polar orthorhombic (Pca21) HfO₂ with Lu on 6.25% of the cation sites and compensating vacancies on 1.56% of the O sites (clamped to the polar phase's (111) plane at +2% biaxial strain, in its own lowest orientation, one quasi-random Hf30Lu2O63 cell) was studied in HSE06 on r2SCAN+rVV10 geometries (remark: not checked against measurements), where its ΔE vs. polar Pca21 film equals 0.1 meV per formula unit.
Within r2SCAN+rVV10, a surface Si atom (bonded to 3 O, and to N of the adsorbate; 1.7 Å below the adsorbate-free surface's top heavy atom) beside adsorbed atomic N on am-SiO₂ with a surface OH concentration of 4.1 per nm² (coverage 0.69 per nm²) (remark: one small patch, and a learned potential made the glass; the surface is metastable, as it has a lower form; a bond of the surface opens) is found to have a Si-O bond length (min) of 1.61 Å, a longest Si–O bond length of 1.63 Å and a Si–N(ads) bond length of 1.76 Å.
Ru-on-Ru(101̄1) thermal ALD with a Ru(C₆H₆)(η⁴-1,3-C6H8) half-cycle followed by the O₂ half-cycle (doses: 10 Pa for 2 s then 100 Pa for 10 s, with 5 s purges, chd: 1,3-cyclohexadiene) was studied in a mean-field microkinetic model on r2SCAN+rVV10//rev-vdW-DF2 (worse than guessing on published processes) (remark: this model missed its lab check; the model has no sink for the precursor's carbon, so any that stays limits growth; no sign that the precursor is stable; saturation is unsure, as dense layers rebuild the surface), where its upper temperature limit of the ALD window (scanned from 50 to 400 °C) equals 400 °C.
gaseous BCl(NH2)2 was studied in ωB97X-D3(BJ), where its permanent dipole moment equals 2.82 D.
a (110) slab in vacuum with 4 cation layers cleaved from bulk α-PbO₂-type SnO₂ (space group Pbcn) (indexed on a 4.7 × 5.7 × 5.2 Å cell, with 2 HF taken up on each face per 39 Å² cell) was studied in r2SCAN on r2SCAN+rVV10 geometries (remark: not checked against measurements), where its E_surf (mean of both faces, relative to the crystal and free HF at 0 K) equals -0.43 J/m2, its formation energy from bulk rutile (P42/mnm) and free HF molecules at 0 K equals -80.7 meV per cation, its bulk energy of the corresponding polymorph with respect to rutile (P42/mnm) equals 50.4 meV per cation and its adsorption energy per HF relative to the bare film (negative if favorable) equals -2.350 eV.
aqueous Si-O scission with HF as the etching species (Si(OH)₃-OSi(OH)₃ cluster for SiO₂) (1 further explicit water, etchant at 1 mol/L, associative path) was studied in LC-ωPBE-D3(BJ)/SMD//B3LYP-D4 (remark: this method missed its lab check; the change with temperature is unreliable), where its per-bond log10 TST rate (rate in s⁻¹) for 1 M etchant at T = 80 °C equals 1.0.
Within LAK on r2SCAN geometries, an O atom (bonded to 1 In, 1 Ga and 1 Zn at 1.86 to 2.15 Å) in amorphous indium gallium zinc oxide with an atomic ratio of In:Ga:Zn = 2:1:1 (defect-free, quenched sample 8) (remark: such values missed their lab check; a learned potential made the glass; the sign means little, as η is near 1) is found to have a ¹⁷O quadrupolar coupling constant C_Q of 5.26 MHz.
Within PBEsol on HSE06 geometries, interstitial Rh in monoclinic HfO2 in P21/c (charge +2, spin 1/2, about Ci symmetry, nucleus: O with 1 Rh at 2.00 Å and 3 Hf at 2.13 to 2.21 Å, 2.0 Å from the atom with the most spin, mean of 2 alike) is found to have a Fermi contact hyperfine coupling a_iso of ¹⁷O of -2.52 MHz, an anisotropic ¹⁷O hyperfine coupling constant b (A∥ = a + 2b) of -3.62 MHz, an e²qQ/h for ¹⁷O of -4.61 MHz and an atomic spin population (Voronoi partitioning) of 0.018 electrons.
Within PBEsol (partly with r2SCAN force constants) + T-matrix and Boltzmann transport, substitutional Li on the C site in 3C-silicon carbide in F4̄3m (charge +1, 2 unpaired electrons, Li relaxed off the site, like an interstitial beside a vacancy, no free-carrier scattering, 1e20 defects/cm³, 300 K, relaxation-time approximation) (remark: the same calculation in r2SCAN missed its lab check on dopants that give free carriers; the defect's scattering is probably a little low; leaves out scattering by the defect's spin or reorientation; may not be converged in the phonon mesh; from a small supercell, whose images affect the defect strongly; rough, as an atom is too loosely held to be harmonic; sensitive to a small gap between the defect's levels) is found to have a frequency at which the cumulative κL reaches 50% of its total of 8.6 THz and a MFP at the 50% point of the phonon thermal conductivity accumulation function of 32 nm.
the F adsorbate on a ferromagnetic Ni(111) slab (the most weakly bound atom of an adsorbed layer of 10.5 F atoms/nm² (5 per cell), with the others left on the surface, most stable site) was studied in rev-vdW-DF2, where its maximum host displacement Δr_max due to all F atoms in the cell equals 0.14 Å and its host-lattice strain energy per cell due to all F atoms equals 0.18 eV.
Within ωB97M-V/C-PCM//B3LYP-D4, Si-Si bond cleavage in Si(SiH₃)F₂-SiH₃ (a cluster model of silicon) by F⁻ in aqueous solution (6 further explicit waters, etchant at 1 mol/L, associative path) (remark: this method missed its lab check) is found to have a largest free energy barrier at 25 °C measured from the reactants or any preceding on- or off-pathway minimum of 66.6 kJ mol⁻¹ and a per-bond log10 TST rate (rate in s⁻¹) for 1 M etchant at T = 25 °C of 1.1.
Substitutional Be on the Y site in Y₃Al₅O₁₂ garnet was studied in r²SCAN (remark: this charge state isn't settled), where its Bader charge on Be for defect charge state q = +2 equals 1.78 e and its Bader charge on Be for defect charge state q = -1 equals 1.77 e.
Within r2SCAN-D4/SMD//B3LYP-D4, the aqueous cleavage of the Si-O bond of Si(CH3)2-O in the ring Si(CH3)2O(SiH2O) (a cluster model of a low-k organosilicate) by F⁻ (3 further explicit waters, etchant at 1 mol/L, associative path) (remark: this method missed its lab check) is found to have a ΔG_TS1 relative to the sum of the isolated reactants (Si–F bond making, T = 25 °C) of 32.9 kJ mol⁻¹, a ΔG of the adduct intermediate with respect to the separate reactants at 25 °C of 2.0 kJ mol⁻¹, a relative free energy of TS2 at 25 °C (Si-O cleavage, separated reactants taken as zero) of 6.1 kJ mol⁻¹ and a free energy of the product complex with respect to the isolated reactants at 25 °C of -66.5 kJ mol⁻¹.
Within rev-vdW-DF2, the surface reaction Rh(MeNC(Me)NMe)(CO)₂(a) → Rh(CH₃NC(CH₃)NCH₂)(CO)₂(a) + H(a) on Rh(111) with a preadsorbed B density of 23.5 nm⁻² (1.57 nm² cell, Me-amd: N,N'-dimethylacetamidinate) (remark: this method missed its lab check on clean surfaces' barriers; the surface itself rearranges; the layer rearranges into a lower form than its reference; an adsorbed state may be short-lived; the layer has a lower arrangement that the search missed; the search may have missed a lower arrangement of the layer) is found to have a reverse activation energy relative to the separately adsorbed products of 1.53 eV.
Within LC-ωPBE-D3(BJ)/SMD//B3LYP-D4, oxidation of the Ge-H bond of Ge(SiH₃)₃-H (SiGe cluster model) by H₂O₂(aq) with F⁻(aq) (3 further explicit waters, etchant at 1 mol/L, its parts already together, one-step oxidation) (remark: this method missed its lab check; the change with temperature is unreliable; B3LYP-D4 and ωB97M-V disagree, so the saddle may be misplaced; ωB97M-V's barriers for Ge and SiGe are far above those from measured etch rates) is found to have a log10 of the Eyring rate constant per bond (s⁻¹) at 80 °C and 1 M preassociated etchant of -15.2.
the reaction Hf(CH3O)(MeCp)2N* → Hf(CH3O)(MeCp)2* + N* on Hf/N-terminated HfN(100) was studied in r2SCAN+rVV10//rev-vdW-DF2 (remark: the same calculation in rev-vdW-DF2 missed its lab check), where its intrinsic activation energy of the surface step, from the adsorbed reactant equals 2.79 eV.
the aqueous-phase reaction between NH₂OH and SiH(OH)(SiH₃)₂ forming SiH(OH)(ONH₂)(SiH₃) and SiH₄ (undissociated molecules at 1 mol/L in pure water, no explicit solvent) was studied in DLPNO-CCSD(T)/CBS//B3LYP-D4 plus ωB97M-V/SMD solvation (remark: checked against only a few measurements), where its reaction free energy at 25 °C equals -96.8 kJ mol⁻¹.
A substitutional Ge impurity complexed with a substitutional S impurity in diamond (carbon) (charge -1, spin 1/2, about Cs symmetry, nucleus: S with 3 C at 1.71 to 1.97 Å and 1 Ge at 1.98 Å, part of the defect, 1.97 Å from the atom with the most spin) was studied in r2SCAN on HSE06 geometries (remark: the isotropic part lacks core polarization), where its isotropic component of the sulfur-33 hyperfine interaction equals 120 MHz and its b(³³S) [A∥ = a + 2b] equals 24.8 MHz.
Within HSE06 on r2SCAN geometries, an O atom (bonded to 1 In, 1 Ga and 1 Zn; 2.93 Å from the defect) at an O vacancy holding one H (charge +1; as H on metal; the missing O was bonded to 2 Ga and 1 Zn; nearest metals Ga at 1.8 Å, Ga at 1.8 Å, Zn at 2.6 Å, Zn at 3.2 Å and Ga at 3.4 Å) in amorphous indium gallium zinc oxide with an atomic ratio of In:Ga:Zn = 1:3:6 (remark: such values missed their lab check; a learned potential made the glass) is found to have a ¹⁷O quadrupolar coupling constant C_Q of 4.93 MHz.
RhF₆ + BCl₃ → RhClF₅ + BCl₂F (gas-phase ligand exchange) was studied in r2SCAN-D4//ωB97X-D3(BJ) (remark: not checked against measurements), where its ΔH‡(298 K) from separated reactants on the quartet surface equals 13.6 kJ mol⁻¹.
Within ωB97X-D3(BJ), the gas-phase insertion Al(CH3)2Cl + SiHCl → Al(SiHCl2)(CH3)2 is found to have a d(Al-Cl) for the reacting bond of reactant 1 of 2.11 Å, a Mayer bond order of the reacting Al-Cl bond in the first reactant of 1.14 and a net charge on the Al atom in reactant 1 by Hirshfeld partitioning of 0.58 e.
Within r2SCAN + one-dimensional multiphonon theory with HSE06 coupling, substitutional W on the Hf site complexed with interstitial H in ordered Hf₀.₅Zr₀.₅O₂ in Pc (net spin 0 μB at charge +3 and 1 μB at charge +2) (remark: the pair isn't bound at some charges; from an extrapolated curve; other routes probably dominate; such values missed their lab check badly, and real capture can be far faster) is found to have a direct multiphonon electron capture cross-section at 300 K, charge state +3 of 1.4e-19 cm².
Within HSE06, substitutional Zn on the Al site complexed with substitutional Zn on the Al site in sapphire (aluminum oxide) (in its lowest form at each charge) (remark: its two charges lie on unlike sites or axes; not checked against measurements) is found to have an acceptor ionization energy (0/−) of 1.01 eV, a pressure coefficient of the energy separation from the VBM up to the (0/-1) level of -1 meV/GPa and a pressure derivative of the (0/-1) level depth below the conduction-band minimum of 52 meV/GPa.
Pd on Ta's site in TaN in P-6m2 was studied in r²SCAN (remark: not checked against measurements), where its dissolution energy of Pd with elemental bulk Pd and Ta as reference states equals 4.18 eV.
Within binary-encounter-Bethe (BEB) theory on G0W0 levels//ωB97X-D3(BJ), gaseous AlH(OH2) (name: aquahydridoaluminium) (remark: not checked against measurements; a structure keeps a stray imaginary mode) is found to have a total ionisation cross section σ_ion for 8 eV electrons of 0.481 Å², a total ionisation cross section σ_ion for 10 eV electrons of 1.55 Å², a total ionisation cross section σ_ion for 12 eV electrons of 2.46 Å², a total ionisation cross section σ_ion for 15 eV electrons of 3.76 Å², a total ionisation cross section σ_ion for 20 eV electrons of 5.32 Å² and a total ionisation cross section σ_ion for 30 eV electrons of 6.96 Å².
Within HSE06, substitutional Ge on the Al site complexed with substitutional Li on the Al site in wurtzite aluminum nitride in P6₃mc (in its lowest form at each charge) (remark: the spin is unsure; its two charges lie on unlike sites or axes; not checked against measurements) is found to have a thermodynamic transition level ε(+1/0) relative to the valence band maximum at a hydrostatic volumetric strain of -1.5% of 0.615 eV, a thermodynamic transition level ε(+1/0) relative to the valence band maximum at a hydrostatic volumetric strain of +1.5% of 0.664 eV, a (+1/0) charge transition level above the VBM at -2% biaxial strain in the (001) plane of 0.822 eV, a (+1/0) charge transition level above the VBM at +2% biaxial strain in the (001) plane of 0.477 eV, a thermodynamic transition level (+1/0) relative to the valence band maximum, uniaxial stress along [100] giving -1% strain, energetically preferred orientation of 0.698 eV and a thermodynamic transition level (+1/0) relative to the valence band maximum, uniaxial stress along [100] giving +1% strain, energetically preferred orientation of 0.623 eV.
the AbC CbA-stacked PtSSe/HfS₂ heterobilayer with PtSSe on top, ordered Se-Pt-S from the bottom (sites lettered from the bottom, anions in capitals, strained to a common lattice) was studied in optB86b-vdW (remark: not checked against measurements), where its electrostatic potential offset between vacuum plateaus (top minus bottom) equals -549.2 mV.
anatase TiO₂:La,V (1 La and 1 V at Ti sites, 16-formula-unit cell) (lowest arrangement found, stress-free) was studied in LDA (remark: the same calculation in r2SCAN+rVV10 missed its lab check; the rutile cell is partly reconstructed; the rutile cell can't hold a distortion that may lower it; these methods wrongly put other TiO2 phases below rutile), where its energy relative to rutile equals -30.3 meV per formula unit.
4-atom Pd cluster on the Pt(111) surface (lowest form found, unreacted with the surface) was studied in r2SCAN+rVV10 (remark: this method missed its lab check; the program warned about an electronic state; this method wrongly makes the bulk metal magnetic), where its energy per atom relative to the bulk metal equals 0.47 eV.
An O atom (bonded to 2 Ga and 1 Zn; 3.55 Å from the defect) at an O vacancy (charge 0; the missing O was bonded to 1 Ga and 3 Zn; nearest metals Zn at 1.5 Å, Zn at 1.6 Å, Zn at 1.9 Å, Ga at 1.9 Å and Zn at 3.7 Å) in amorphous Ga-Zn oxide (Ga:Zn = 1:1) was studied in r²SCAN (remark: not checked against measurements; a learned potential made the glass; with the core hole its sign may differ), where its initial-state ΔBE(O 1s) vs. the O mean in the defect-free film equals 0.09 eV and its initial-state contribution to the O 1s binding energy shift, referenced to the same atom with no defect present equals -0.09 eV.
Within rev-vdW-DF2, solid Pd(C11H21N2)2 (C11H21N2 has SMILES CC(=CC(C)=NC(C)C)[N-]C(C)C) (molecular crystal, space group P-1, 2 formula units per primitive cell) is found to have a volumetric mass density of 1.357 g/cm3.
a single Ge adatom on bare TiC(100) was studied in r2SCAN+rVV10, where its minimum adatom–C distance at the TS of the lowest-barrier hop equals 2.00 Å, its elevation above the unadsorbed surface's outermost atom at the activated state of the easiest hop equals 1.87 Å, its Bader charge at the transition state for the most favourable hop equals 0.26 e and its abs(ms) of the adatom from Hirshfeld partitioning, saddle point of the lowest-barrier hop equals 0.28 μB.